Calculated properties

Compound & Symmetry & Functional & Remark & Result \\
\hline
VOSe & P21/m & r2SCAN+rVV10 & the magnetic order is undecided & total magnetic moment per atom 0.00 μB per atom \\
BaMo2O7 & P21/c & r2SCAN meta-GGA & - & cell volume per atom 14.8 A^3/atom \\
RuB$_{3}$ & No. 25 & r2SCAN meta-GGA & - & formation energy from the elements -0.17 eV per atom \\
BiMg2Se3F & R-3 & r2SCAN+rVV10 & - & cell volume per atom 21.7 A^3/atom \\